Calculated properties

compound	symmetry	method	remark	formation energy from the elements [eV per atom]
monoclinic Na2YScTe4	No. 10	GGA-PBEsol	-	-1.24
tetragonal CdNiSnSe4	No. 82	r²SCAN	not the ground state	-0.40
tetragonal CuZn2AlS4	No. 121	PET-OMAD-S (machine-learned potential)	-	-0.83
trigonal Hg3ZnS3Se	No. 156	r²SCAN	-	-0.38
monoclinic In4SeS5	No. 8	HSE06+D3(BJ)	-	-0.76
Be2Pb2BiSb3	C2	HSE	doubtful: it includes the strain energy of another functional's geometry	0.10
orthorhombic Ta2NbCN2	No. 40	SevenNet-l3i5 (machine-learned potential)	-	-0.85
monoclinic RbK3Zn2Se4	No. 8	HSE	-	-1.17
trigonal CsKAsH	No. 156	MACE-MPA-0 (machine-learned potential)	-	-0.34
tetragonal ZrCuAl5	No. 123	MS2	-	-0.28
monoclinic In6Al2Sb5As3	No. 8	DFT-LDA	doubtful: it includes the strain energy of another functional's geometry	-0.14
orthorhombic Na2CuSiS2Se2	No. 42	r2SCAN-L	doubtful: it includes the strain energy of another functional's geometry	-0.73